DFT results

formula; system; functional; remark; quadrupole coupling C_Q of ²H [MHz]; field-gradient asymmetry η
a-InGaZnO₄ model prepared by cooling at 3 K/ps; "H atom (neighbours Ga at 1.58 Å (which has 3 O), Zn at 2.04 Å (3 O); nearest O at 2.35 and 2.63 Å) at interstitial H (charge -1; as H on metal; nearest metals Ga at 1.6 Å, Zn at 2.0 Å, Ga at 2.7 Å, Ga at 2.8 Å and Zn at 3.0 Å)"; LAK on r2SCAN geometries; "such values missed their lab check, which had only other elements; a learned potential made the glass; usually not the lowest form at this charge"; 0.082; 0.09